{"compound": "Heusler Ag2HoIn", "system": "Mg incorporated on the In sublattice (MgIn), 1 in 8", "method": "MS0", "remark": "doubtful", "net spin moment of the cell [μB]": 16.14, "largest spin moment on one atom [μB]": 3.898}
{"compound": "La2Ni2O5", "space_group": "C2/c", "system": "Au incorporated on the Ni sublattice (AuNi) (6-fold site), 1 in 8", "method": "r²SCAN+rVV10", "net spin moment of the cell [μB]": 7, "largest spin moment on one atom [μB]": 1.623}
{"compound": "O8SiTi3", "space_group": "Cm", "system": "neutral O vacancy (VO) (site 3 of 8), 36-atom cell", "method": "r²SCAN+rVV10", "net spin moment of the cell [μB]": 2, "largest spin moment on one atom [μB]": 0.566}
{"compound": "Zr3GeO8", "space_group": "Fmm2", "system": "Br substituting for O (4-fold site), 1 in 16", "method": "optB88-vdW", "net spin moment of the cell [μB]": 1, "largest spin moment on one atom [μB]": 0.310}
{"compound": "hexagonal GST-147", "space_group": "P-3m1", "system": "Nb incorporated on the Sb sublattice (NbSb) (site 2 of 2), 1 in 16", "method": "DFT-HSE06", "net spin moment of the cell [μB]": 2, "largest spin moment on one atom [μB]": 1.540}
{"compound": "BaCa2P2", "space_group": "P-3m1", "system": "neutral Ca vacancy, 45-atom cell", "method": "PBEsol+SOC", "net spin moment of the cell [μB]": 1.987, "largest spin moment on one atom [μB]": 0.170, "largest orbital moment on one atom, in size [μB]": 0.004}
{"compound": "Zr3Mn8Ga", "space_group": "P3m1", "system": "neutral Mn vacancy (next to 6 Mn), 36-atom cell", "method": "DFT-PBEsol", "remark": "doubtful", "net spin moment of the cell [μB]": 5.453}
{"compound": "wurtzite-stannite CdCu2S4Si", "system": "Ge incorporated on the Cu sublattice (GeCu), 1 in 8", "method": "DFT-r2SCAN", "net spin moment of the cell [μB]": 1, "largest spin moment on one atom [μB]": 0.295}
{"compound": "TaMnGa2", "space_group": "P4/mmm", "system": "neutral Ga vacancy, 32-atom cell", "method": "DFT-PBEsol", "remark": "doubtful", "net spin moment of the cell [μB]": 20.77}
{"compound": "Hg3STe2", "space_group": "I-4m2", "system": "As incorporated on the S sublattice (AsS), 1 in 5", "method": "BLYP", "remark": "doubtful", "net spin moment of the cell [μB]": 0.489, "largest spin moment on one atom [μB]": 0.138}
{"compound": "SrNi6P2", "space_group": "P4/mmm", "system": "neutral Ni interstitial, 36-atom cell", "method": "r²SCAN+rVV10", "remark": "doubtful", "net spin moment of the cell [μB]": 6.663}
{"compound": "ordered BaZr0.5Ti0.5O3", "space_group": "P4mm", "system": "Sb incorporated on the Ti sublattice (SbTi), 1 in 4", "method": "r²SCAN+rVV10", "net spin moment of the cell [μB]": 0.999, "largest spin moment on one atom [μB]": 0.462}